DFT results

Calculations on an O atom (bonded to 3 In and 1 Zn; 3.52 Å from the defect) at interstitial H (charge -1; as a hydroxyl; nearest metals In at 2.3 Å, Ga at 2.5 Å, In at 2.5 Å, Ga at 2.8 Å and Zn at 3.0 Å) in a-InGaZnO4 (cooling rate 3 K/ps) with HSE06 on r2SCAN geometries (remark: such values missed their lab check; a learned potential made the glass; metals trap two of the electrons, and in HSE06 such forms are almost never as stable as charge +1) yield a quadrupole coupling C_Q of ¹⁷O of -2.60 MHz.